Calculated properties

DFT (r2SCAN) predicts that a strontium dopant on an aluminum site (SrAl) in Al₃InP₄ (P4̄3m) (alloy with an ordered atomic arrangement) has a Bader charge of the Sr atom (defect charge 0) of 1.42 e and a Bader charge of the Sr atom (defect charge -1) of 1.41 e.